Calculated properties

crystal	space group	method	formation energy [eV/atom]
Mo2TaC	I4/mmm, No. 139	r2SCAN	-0.31